Simulation summary

crystal, space group, case, functional, remark, electron effective mass [m_e], expt.
SbFeO3, R3m, +1.5% axial strain in the [0001] direction, PBE, -, 3.31, -
Ag5PS4Cl2, Amm2, (010) in-plane biaxial strain of +1.6%, GLLB-SC, -, 0.25, -
Mg6ZnO7, R-3m, "+2% [11-20] uniaxial strain, lateral dimensions fixed", r2SCAN, -, 0.46, -
Sc2InN3, Immm, -, LAK, -, 0.46, -
GeS2, Ibam, +2.4% biaxial strain in the (001) plane, rVV10, -, 0.64, -
HfSnS4, I41/a, -, PBE, doubtful: the gap is so narrow that the bands may be inverted, 0.20, -
GeSi2N4, P21/m, external pressure of 5 GPa, PBEsol, doubtful, 0.43, -
La2ZrN2S2, P-6m2, -, vdW-DF-cx, doubtful: the gap is so narrow that the bands may be inverted, 0.23, -
BiTaBr8, P2/m, -, LDA, doubtful, 0.55, -
RbSn2N3O12, R-3, -, PBEsol+D3, -, 1.09, -
cubic Si3N4, -, (110) in-plane biaxial strain of -0.8%, BLYP, -, 0.39, "Si3N4 (amorphous): electron mass 0.5 m_e (film, approximate value)"
In2GaAlS6, P-6m2, -, PBEsol, -, 0.09, -
ordered Cd0.5Zn0.5Te, P3m1, "under biaxial strain of +2% in the (0001) plane, other dimensions fixed", GLLB-SC, -, 0.09, -
SrCd2P2, P-3m1, external pressure of 6 GPa, PBEsol, doubtful, 0.15, -
hexagonal La2O3, P-3m1, +2% axial strain in the [1-100] direction, r2SCAN+D3(BJ)-ATM, doubtful, 1.60, -
HfZrSn2S8, Pm, -, PBE+D3(BJ), -, 0.74, -